First-principles data

r2SCAN predicts that an extra Pd atom in hydrogenated amorphous silicon nitride (SiN:H) with 20% H (charge +2, mean over cells' lowest sites) (remark: this method missed its lab check; the glass is a bond-switching model; the guest binds to a flaw of the glass in some cells) has a distance from Pd to its nearest atom of 1.88 Å.

optB86b-vdW gives a bilayer of GaSe-type GaInS2 (S-In-Ga-S from the bottom) on HfSe2 in AbC AbbA stacking (sites labeled bottom to top, uppercase for anions and lowercase for cations, strained to the same lattice parameter) (remark: not checked against measurements; sensitive to the choice of valence shells) an interlayer spacing between the facing atomic planes of 2.991 Å.

r2SCAN+rVV10 predicts that the etch step *La + *OH + HF(g) → *La-F + H2O(g) (HF turning OH into H2O) on hydroxylated hexagonal La2O3(0001), with 10.0 OH per nm² (1.20 nm² surface cell) (remark: the saddle covers only a later part of the step; the surface has many forms, and lower ones may exist; the surface is metastable, as it has a lower form; charges from the smooth valence density) has a Bader charge of the reacting O atom at the transition state of -1.37 e, a Bader charge of the reacting F atom at the transition state of -0.83 e and a Bader charge of the reacting H atom at the transition state of 0.68 e.

r2SCAN predicts that an O atom (bonded to 2 Ga and 2 Zn; 3.05 Å from the defect) at an O vacancy (charge +2; the missing O was bonded to 1 Ga and 3 Zn; nearest metals Zn at 1.7 Å, Ga at 2.3 Å, Ga at 2.6 Å, Zn at 2.8 Å and Zn at 2.8 Å) in a-InGaZnO (In:Ga:Zn = 1:3:6) (remark: such values missed their lab check; a learned potential made the glass; includes a lasting rearrangement of the glass; the sign means little, as η is near 1) has a quadrupole coupling C_Q of ¹⁷O of -1.74 MHz and a field-gradient asymmetry η of 0.98.